DFT results

| compound | space group | system | method | median v_g of heat-carrying phonons along the κ_max direction [km/s] | τ_median of heat carriers along the axis of largest κ [ps] |
|---|---|---|---|---|---|
| MoCl3 | P-31c | at 300 K | r2SCAN+U+rVV10 | 1.7 | 9.0 |
| GeTeSe | No. 1 | T = 300 K | r2SCAN+rVV10 | 1.4 | 6.9 |